DFT results

| Crystal | Space group | System | Functional | Remark | Substitution energy [eV] |
|---|---|---|---|---|---|
| orthorhombic CuMgP | Pnma | point defect Ni_Cu, 1 in every 8 substituted | r2SCAN | - | -0.28 |
| monoclinic HfO8TiZr2 | P2 | point defect F_O (site 2 of 4), 1 in every 32 substituted | r2SCAN+D3(BJ)-ATM | doubtful: it includes the strain energy of another functional's geometry | 0.40 |
| hexagonal NbS2Se2W | P-6m2 | point defect I_Se, 1 in every 8 substituted | PBE+D3(BJ) | - | 0.50 |
| trigonal Ge3Si8Sn | P3m1 | point defect P_Si (site 4 of 8), 1 in every 24 substituted | PBE | - | 0.42 |
| tetragonal AgCu2Se4Ta | P-42m | point defect Mo_Ta, 1 in every 4 substituted | PBEsol | - | 1.99 |
| Ge11Si3 | Cm | Al substituting for Si (site 2 of 3), 1 in 9 | PBEsol | doubtful: it includes the strain energy of another functional's geometry | 0.20 |
| monoclinic Al2As5Ga2In | Cm | point defect Mg_Ga (site 1 of 2), 1 in every 6 substituted | LDA | doubtful: it includes the strain energy of another functional's geometry | 0.21 |
| HgZnSeTe | R3m | In substituting for Hg, 1 in 7 | TPSS | doubtful: it includes the strain energy of another functional's geometry | -0.27 |
| delta-titanium mononitride | - | point defect C_N, 1 in every 16 substituted | PBEsol | - | 1.79 |
| tetragonal GeHf2SiTe2 | P-4m2 | point defect Sn_Hf, 1 in every 8 substituted | PBEsol | - | 3.49 |
| tetragonal HfO8Si2Sn | I-4m2 | point defect Bi_Sn, 1 in every 4 substituted | PBE | - | 2.06 |
| rhombohedral AlInO6ScY | R3 | point defect Si_Al, 1 in every 4 substituted | SevenNet-l3i5 (machine-learned potential) | - | 1.88 |
| rhombohedral IrRu5 | R32 | point defect Co_Ir, 1 in every 4 substituted | LAK | doubtful: it includes the strain energy of another functional's geometry | 1.28 |
| tetragonal Al2AsP | P-4m2 | point defect Cd_Al, 1 in every 16 substituted | PBE | - | 1.75 |
| orthorhombic C5GeSi6 | Pmm2 | point defect In_Si (site 3 of 4), 1 in every 24 substituted | PBEsol | - | 2.41 |
| orthorhombic Ga4In2P3Sb3 | Pmm2 | point defect Sn_In, 1 in every 4 substituted | PBE+D3 | doubtful: it includes the strain energy of another functional's geometry | 0.66 |